Tl₂MnGeTe₄ in I4̄2m, no. 121, (001) biaxial strain, ε = -1.2% | PBEsol | magnetic moment per atom: 0.00 μ_B/atom
Pd₂CoNiGe₂ in P6̄m2, no. 187 | optB86b-vdW | density of states within about 0.2 eV of the Fermi energy: 0.587 states/eV per atom
rhodochrosite (manganese carbonate), (101̄0) biaxial strain, ε = +1% | PBE | largest local spin magnetic moment μ_spin: 4.824 μ_B [experiment: unstrained MnCO3 (calcite, R-3c): ordered moment 5 μB (for Mn)]
cubic zinc sulfide, external pressure of 6 GPa | PBE | static dielectric constant ε0: 8.5 [experiment: ZnS (sphalerite, F-43m) at ambient pressure: static permittivity 8.3 (mineral)]